Calculations on the Ti-S complex formed by replacing two Mo atoms with one Ti and one S in cubic molybdenum [Im-3m, No. 229] (supercell size: 108 sites) with PBEsol on rescaled r²SCAN geometries (remark: the same calculation in r2SCAN missed its lab check on indium's pairs in Cu and Ag) yield a binding energy (of the most stable configuration found, positive if they attract) of 0.058 eV.